{"formula": "KLaZrNbO6", "sg": "F-43m, cubic", "xc": "SCAN", "density of states within about 0.2 eV of the Fermi energy [states/eV per atom]": 0.249}
{"formula": "MgGeN2", "sg": "R3m, rhombohedral", "xc": "GGA-PBEsol", "bulk elastic modulus [GPa]": 139}
{"formula": "LiBaGaF6", "sg": "P-31c", "case": "+0.5% uniaxial strain along [0001]", "xc": "GGA-PBE", "mean atomic volume [Å3/atom]": 15.3}
{"formula": "SnSi5", "sg": "P3m1, trigonal", "case": "biaxial ε∥ = -2.4%, (0001) plane", "xc": "HSE", "computed energy gap [eV]": 0.42}
{"formula": "groutite (HMnO2)", "case": "relaxed from Pnma", "xc": "r²SCAN", "remark": "not the ground state", "magnetization M [μB/atom]": 1.00}
{"formula": "B3N2As", "sg": "P-6m2", "xc": "r2SCAN+rVV10", "mean atomic volume [Å3/atom]": 12.3}
{"formula": "MgCdZnSe3", "sg": "P3m1, trigonal", "xc": "GGA-PBE", "remark": "without LO-TO splitting", "highest phonon wavenumber at q = 0 (without LO–TO splitting) [cm^-1]": 289}
{"formula": "Fe3CoNi2", "sg": "C2/m, monoclinic", "case": "+1% [001] uniaxial strain", "xc": "EAM (force field)", "mean atomic volume [Å3/atom]": 11.4}